{"formula": "Ga2V3O8", "sg": "#15", "xc": "r2SCAN+U", "mass per unit volume [g/cc]": 4.98, "energy above the convex hull of competing phases [meV atom⁻¹]": 27}
{"formula": "Cs2Te3", "sg": "#36", "xc": "r2SCAN+rVV10", "mass per unit volume [g/cc]": 4.83, "energy above the convex hull of competing phases [meV atom⁻¹]": -15, "energy of cohesion [eV/atom]": 2.74}
{"formula": "Tl2Mg3Cl8", "sg": "#12", "xc": "r2SCAN+rVV10", "mass per unit volume [g/cc]": 3.65, "energy above the convex hull of competing phases [meV atom⁻¹]": 40, "energy of cohesion [eV/atom]": 3.49}
{"formula": "Ag2Br3", "sg": "#167", "xc": "r2SCAN", "mass per unit volume [g/cc]": 5.71, "energy above the convex hull of competing phases [meV atom⁻¹]": 19, "energy of cohesion [eV/atom]": 2.32, "density of states at the Fermi level [per eV per atom]": 0.92}
{"formula": "wurtzite MgTe", "sg": "#186", "xc": "r2SCAN+rVV10", "mass per unit volume [g/cc]": 3.77, "energy of cohesion [eV/atom]": 3.19, "expt.": "density 3.86 g/cm³ (hexagonal); MgTe (phase not stated): cohesive energy 132 kcal/mol (four-coordinate structure)"}
{"formula": "MoNiP8", "sg": "P-31c", "xc": "r2SCAN", "mass per unit volume [g/cc]": 4.53, "energy above the convex hull of competing phases [meV atom⁻¹]": 17, "energy of cohesion [eV/atom]": 4.05, "density of states at the Fermi level [per eV per atom]": 0.14}
{"formula": "Zr40AlSi24", "sg": "Pm", "case": "no spin", "xc": "r2SCAN", "mass per unit volume [g/cc]": 5.77, "energy of cohesion [eV/atom]": 6.13, "density of states at the Fermi level [per eV per atom]": 0.423}
{"formula": "Rb3Mg2Cl7", "sg": "#139", "xc": "r2SCAN+rVV10", "mass per unit volume [g/cc]": 2.87, "energy above the convex hull of competing phases [meV atom⁻¹]": -1, "energy of cohesion [eV/atom]": 3.59}
{"formula": "Tl4SiS4", "sg": "#9", "xc": "r2SCAN", "mass per unit volume [g/cc]": 6.34, "energy above the convex hull of competing phases [meV atom⁻¹]": -27, "energy of cohesion [eV/atom]": 3.40, "expt.": "Tl4SiS4 (monoclinic): density 6.59 g/cm³ (calculated from lattice parameters, X-ray)"}
{"formula": "Pd7In3", "sg": "C2/m", "xc": "r2SCAN", "mass per unit volume [g/cc]": 11.11, "energy above the convex hull of competing phases [meV atom⁻¹]": 2, "energy of cohesion [eV/atom]": 4.13, "density of states at the Fermi level [per eV per atom]": 0.28}
{"formula": "CsPd2Sn", "sg": "#59", "xc": "r2SCAN", "mass per unit volume [g/cc]": 6.46, "energy above the convex hull of competing phases [meV atom⁻¹]": 14, "energy of cohesion [eV/atom]": 3.44, "density of states at the Fermi level [per eV per atom]": 0.43}
{"formula": "VBe8Si7As12P4", "sg": "#1", "xc": "r2SCANh", "mass per unit volume [g/cc]": 3.79, "energy above the convex hull of competing phases [meV atom⁻¹]": 62}
{"formula": "Ni2Ga2Ge", "sg": "#164", "xc": "PBEsol", "mass per unit volume [g/cc]": 8.02, "energy above the convex hull of competing phases [meV atom⁻¹]": 34, "density of states at the Fermi level [per eV per atom]": 0.24}
{"formula": "NaSbBr4", "sg": "#13", "xc": "r2SCAN+rVV10", "mass per unit volume [g/cc]": 4.08, "energy above the convex hull of competing phases [meV atom⁻¹]": 31, "energy of cohesion [eV/atom]": 2.64}
{"formula": "Ca7Zr8Ge(BO3)16", "sg": "R3", "xc": "PBE0", "mass per unit volume [g/cc]": 3.69, "energy above the convex hull of competing phases [meV atom⁻¹]": 32}
{"formula": "half-Heusler ScPtSb", "sg": "F-43m", "xc": "r2SCAN+rVV10", "mass per unit volume [g/cc]": 9.47, "energy above the convex hull of competing phases [meV atom⁻¹]": -250, "energy of cohesion [eV/atom]": 5.67}
{"formula": "usovite (Ba2CaMgAl2F14)", "xc": "r2SCAN", "mass per unit volume [g/cc]": 4.26, "energy above the convex hull of competing phases [meV atom⁻¹]": -9, "energy of cohesion [eV/atom]": 5.44, "expt.": "density 4.26 g/cm³ (usovite, calculated from X-ray cell)"}
{"formula": "Co3Ga", "sg": "P63/mmc", "xc": "r2SCAN", "mass per unit volume [g/cc]": 8.96, "energy above the convex hull of competing phases [meV atom⁻¹]": 82, "energy of cohesion [eV/atom]": 4.27, "density of states at the Fermi level [per eV per atom]": 1.17}
{"formula": "IrCu", "sg": "#166", "xc": "r2SCAN", "mass per unit volume [g/cc]": 16.21, "energy above the convex hull of competing phases [meV atom⁻¹]": 85, "energy of cohesion [eV/atom]": 5.41, "density of states at the Fermi level [per eV per atom]": 0.96}
{"formula": "Zn16Hf7RuO32", "sg": "#12", "xc": "r2SCANh", "mass per unit volume [g/cc]": 6.88, "energy above the convex hull of competing phases [meV atom⁻¹]": 74}
{"formula": "LiY(CO3)2", "sg": "#122", "xc": "r2SCAN", "mass per unit volume [g/cc]": 3.47, "energy above the convex hull of competing phases [meV atom⁻¹]": 7, "energy of cohesion [eV/atom]": 6.10}
{"formula": "CaAg7Cd4Ge4S16", "sg": "#1", "xc": "r2SCAN", "mass per unit volume [g/cc]": 4.50, "energy above the convex hull of competing phases [meV atom⁻¹]": 61, "energy of cohesion [eV/atom]": 3.31, "density of states at the Fermi level [per eV per atom]": 0.16}
{"formula": "SrAgGe2", "sg": "Pnma", "xc": "r2SCAN", "mass per unit volume [g/cc]": 6.13, "energy above the convex hull of competing phases [meV atom⁻¹]": 20, "energy of cohesion [eV/atom]": 3.54, "density of states at the Fermi level [per eV per atom]": 0.26}
{"formula": "brownmillerite Sr2In2O5", "xc": "r2SCAN+rVV10", "mass per unit volume [g/cc]": 5.80, "energy above the convex hull of competing phases [meV atom⁻¹]": 61, "energy of cohesion [eV/atom]": 5.02}
{"formula": "GdZnGaGe2", "sg": "P3m1", "xc": "r2SCAN", "mass per unit volume [g/cc]": 6.98, "energy above the convex hull of competing phases [meV atom⁻¹]": 13, "energy of cohesion [eV/atom]": 3.67, "density of states at the Fermi level [per eV per atom]": 0.12}
{"formula": "cubic SrTiO3", "xc": "r2SCAN+rVV10", "mass per unit volume [g/cc]": 5.15, "energy above the convex hull of competing phases [meV atom⁻¹]": -53, "energy of cohesion [eV/atom]": 6.61, "expt.": "density 5.13 g/cm³ (isometric, single crystal)"}
{"formula": "SiAs", "sg": "#194", "xc": "r2SCAN", "mass per unit volume [g/cc]": 3.57, "energy above the convex hull of competing phases [meV atom⁻¹]": 16, "energy of cohesion [eV/atom]": 3.88, "expt.": "SiAs (C2/m): density 3.76 g/cm³"}
{"formula": "Ti4VGe3", "sg": "#162", "xc": "PBEsol", "mass per unit volume [g/cc]": 6.30, "energy above the convex hull of competing phases [meV atom⁻¹]": -4, "density of states at the Fermi level [per eV per atom]": 0.73}
{"formula": "wolframite-type ScNbO4", "sg": "P2/c", "xc": "r2SCAN", "mass per unit volume [g/cc]": 4.80, "energy above the convex hull of competing phases [meV atom⁻¹]": -54, "energy of cohesion [eV/atom]": 7.00}
{"formula": "Ag3Al5", "sg": "#8", "xc": "r2SCAN+rVV10", "mass per unit volume [g/cc]": 5.88, "energy above the convex hull of competing phases [meV atom⁻¹]": 12, "energy of cohesion [eV/atom]": 3.55, "density of states at the Fermi level [per eV per atom]": 0.22}
{"formula": "Y4ZrSi3", "sg": "#162", "xc": "PBEsol", "mass per unit volume [g/cc]": 4.87, "energy above the convex hull of competing phases [meV atom⁻¹]": 28, "density of states at the Fermi level [per eV per atom]": 0.67}
{"formula": "CsCl-type TiRu", "xc": "r2SCAN", "mass per unit volume [g/cc]": 8.58, "energy of cohesion [eV/atom]": 6.33, "density of states at the Fermi level [per eV per atom]": 0.226}